Computed values

Q: What does LAK on r²SCAN geometries give for an O atom (bonded to 3 In and 1 Zn; 3.60 Å from the defect) at an O vacancy (charge +2; the missing O was bonded to 2 In, 1 Ga and 1 Zn; nearest metals In at 2.1 Å, Zn at 2.3 Å, Ga at 2.5 Å, In at 2.7 Å and In at 3.4 Å) in a-In–Ga–Zn–O with cation ratio In:Ga:Zn = 4:2:3 (remark: such values missed their lab check; a learned potential made the glass)?
A: The ¹⁷O C_Q is -1.49 MHz.

Q: What does r²SCAN+rVV10 give for the reaction Cl(g) → Cl(surface) on In0.5Ga0.5As (110) surface, bare before adsorption, with 5.5 × 10¹⁴ Cl atoms/cm² adsorbed (surface area of 1.46 nm² per cell) (remark: this method missed its lab check on metals; a rebuilt layer, which a real surface needn't reach; the alloy is an ordered stand-in)?
A: The mean reaction energy between zero coverage and this coverage is -3.27 eV.